First-principles data

Formula; Case; Method; Remark; Result
the gas-phase reaction GaF3(thf) → GaF3 + THF; thf: tetrahydrofuran; a collision-limit estimate on PBE0-D3(BJ); not checked against measurements; "log10 of an upper bound on the high-pressure rate constant in s⁻¹ (200 °C) 3.3; log10 of an upper bound on the high-pressure rate constant in s⁻¹ (300 °C) 5.8; log10 of an upper bound on the high-pressure rate constant in s⁻¹ (400 °C) 7.5"
the gas-phase reaction TaCl4(OSiH3) → TaCl4 + OSiH3; -; a collision-limit estimate on PBE0-D3(BJ); not checked against measurements; "log10 of an upper bound on the high-pressure rate constant in s⁻¹ (200 °C) -29.3; log10 of an upper bound on the high-pressure rate constant in s⁻¹ (300 °C) -20.8; log10 of an upper bound on the high-pressure rate constant in s⁻¹ (400 °C) -14.9"
gas-phase reaction GeMe3(OiPr) → GeMe2(OiPr) + Me; -; a collision-limit estimate on ωB97M(2)//PBE0-D3(BJ); not checked against measurements; "log10 of an upper bound on the high-pressure rate constant in s⁻¹ (200 °C) -18.9; log10 of an upper bound on the high-pressure rate constant in s⁻¹ (300 °C) -12.3; log10 of an upper bound on the high-pressure rate constant in s⁻¹ (400 °C) -7.8"
gas-phase reaction YCl2(NMe2) → YCl2 + NMe2; -; a collision-limit estimate on ωB97M(2)//PBE0-D3(BJ); not checked against measurements; "log10 of an upper bound on the high-pressure rate constant in s⁻¹ (200 °C) -21.0; log10 of an upper bound on the high-pressure rate constant in s⁻¹ (300 °C) -14.0; log10 of an upper bound on the high-pressure rate constant in s⁻¹ (400 °C) -9.0"
the gas-phase reaction Sn(OH)2 → Sn(OH) + OH; -; a collision-limit estimate on CCSD(T)//PBE0-D3(BJ); not checked against measurements; "log10 of an upper bound on the high-pressure rate constant in s⁻¹ (200 °C) -26.6; log10 of an upper bound on the high-pressure rate constant in s⁻¹ (300 °C) -18.9; log10 of an upper bound on the high-pressure rate constant in s⁻¹ (400 °C) -13.6"
gas-phase reaction La(NCO)3 → La(NCO)2 + NCO; -; a collision-limit estimate on ωB97M-V//PBE0-D3(BJ); not checked against measurements; "log10 of an upper bound on the high-pressure rate constant in s⁻¹ (200 °C) -38.1; log10 of an upper bound on the high-pressure rate constant in s⁻¹ (300 °C) -28.2; log10 of an upper bound on the high-pressure rate constant in s⁻¹ (400 °C) -21.3"
the gas-phase reaction Fe(C6H6)(chd) → Fe(chd) + C6H6; chd: 1,3-cyclohexadiene; a collision-limit estimate on ωB97M(2)//PBE0-D3(BJ); "not checked against measurements; far from the other functionals"; "log10 of an upper bound on the high-pressure rate constant in s⁻¹ (200 °C) -35.0; log10 of an upper bound on the high-pressure rate constant in s⁻¹ (300 °C) -25.3; log10 of an upper bound on the high-pressure rate constant in s⁻¹ (400 °C) -18.6"
gas-phase reaction BiH2Ph → BiH2 + Ph; -; a collision-limit estimate on CCSD(T)//PBE0-D3(BJ); not checked against measurements; "log10 of an upper bound on the high-pressure rate constant in s⁻¹ (200 °C) -9.2; log10 of an upper bound on the high-pressure rate constant in s⁻¹ (300 °C) -4.5; log10 of an upper bound on the high-pressure rate constant in s⁻¹ (400 °C) -1.2"
gas-phase reaction MnCp2 → MnCp + Cp; -; a collision-limit estimate on ωB97M-V//PBE0-D3(BJ); "not checked against measurements; a ground state's spin is unsure"; "log10 of an upper bound on the high-pressure rate constant in s⁻¹ (200 °C) -15.7; log10 of an upper bound on the high-pressure rate constant in s⁻¹ (300 °C) -9.7; log10 of an upper bound on the high-pressure rate constant in s⁻¹ (400 °C) -5.5"
gas-phase reaction SiH3I → SiH2I + H; -; a collision-limit estimate on CCSD(T)//PBE0-D3(BJ); not checked against measurements; "log10 of an upper bound on the high-pressure rate constant in s⁻¹ (200 °C) -24.2; log10 of an upper bound on the high-pressure rate constant in s⁻¹ (300 °C) -17.0; log10 of an upper bound on the high-pressure rate constant in s⁻¹ (400 °C) -11.9"
gas-phase reaction GeMe3(GeH3) → GeMe3 + GeH3; -; a collision-limit estimate on ωB97M(2)//PBE0-D3(BJ); not checked against measurements; "log10 of an upper bound on the high-pressure rate constant in s⁻¹ (200 °C) -14.7; log10 of an upper bound on the high-pressure rate constant in s⁻¹ (300 °C) -8.9; log10 of an upper bound on the high-pressure rate constant in s⁻¹ (400 °C) -4.9"
the gas-phase reaction MoO2Cl2(SMe2) → MoO2Cl2 + Me2S; -; a collision-limit estimate on ωB97M(2)//PBE0-D3(BJ); not checked against measurements; "log10 of an upper bound on the high-pressure rate constant in s⁻¹ (200 °C) 11.9; log10 of an upper bound on the high-pressure rate constant in s⁻¹ (300 °C) 13.0"